r²SCAN+rVV10 gives Pd₃FeAg₂ (#123) a magnetization M of 0.7 μ_B/atom.
DFT (PBEsol) gives Ba₄PI₄Br (#12) (-1.6% biaxial strain in the (100) plane) a lowest ω_opt(Γ) (< 0 if imaginary) of 15.35 cm⁻¹, a mean electronic dielectric constant ε∞ of 4.410 and an orientationally averaged refractive index in the long-wavelength limit of 2.100.
HSE06 hybrid DFT predicts that CsRb₂TaTe₄ (#121) has a computed Eg of 2.1 eV.
HISS gives Zn₂HfO₄ (#74) (remark: without LO-TO splitting) an ω_max(Γ) of 710 cm⁻¹.
AM05 predicts that Sc5Te (P4/mmm) (remark: doubtful: it includes the strain energy of another functional's geometry) has an enthalpy of formation of -0.4 eV atom⁻¹.
r²SCAN+D4+SOC gives indium(I) sulfide (In₂S) (#63) (-1.5% biaxial strain in the (001) plane) a DOS near EF (about ±0.2 eV) of 0.199 states/eV per atom and a mean biaxial stress (tension positive) of -2.251 GPa.
rVV10 gives Pt₂Se₃S (#10) an avg. distance from S to its 3 NNs of 2.456 Å and an avg. distance from Se to its 3 NNs of 2.559 Å.
SOGGA predicts that MgV2S4 (C2/m) has a V/N of 16 Å³ per atom.
DFT (PBEsol) gives GaAl₃AsSb₃ (#38) (at 4 GPa) (remark: without LO-TO splitting) an ω_max(Γ) of 367 cm⁻¹.
PET-MAD-S 1.6 (machine-learned potential) predicts that BeZnPb₂Sb₂As₂ (#1) has a GH of 24.90 GPa, a Young's modulus (Voigt–Reuss–Hill average) of 64.00 GPa, a maximum phonon frequency at Γ (simulation cell) of 504.6 cm⁻¹, a Poisson's ratio (Voigt–Reuss–Hill average) of 0.285, a longitudinal wave speed cL in a polycrystal of 3.548 km s⁻¹ and a polycrystalline transverse sound velocity of 1.945 km s⁻¹.
revTPSS predicts that Li2BaP2 (I4/mmm) has an enthalpy of formation of -0.9 eV atom⁻¹.
DFT (PBEsol) predicts that TaRuAl (I4mm) has an electron-phonon resistivity at 300 K of 33 micro-ohm cm.
In experiments on unstrained SiO2 (amorphous), the band gap is 8.9 eV (approximate). r²SCANh gives β-cristobalite silica (#122) (+1.2% shear strain between [110] and [001]) a computed Eg of 7.4 eV.
optB86b-vdW predicts that Nb₂Ru₅Ir (#38) has a computed Eg of 0.0 eV.
r²SCAN+SOC gives PdAu2Sn4 (R-3m) (+2% uniaxial strain along [0001]) a DOS near EF (about ±0.2 eV) of 0.400 states/eV per atom, an elastic strain energy of 1.881 meV per atom and a uniaxial stress (+ tensile, − compressive) of 1.377 GPa.
r²SCAN+rVV10 gives In₂GeSTe₂ (#156) a DOS near EF (about ±0.2 eV) of 0.263 states/eV per atom.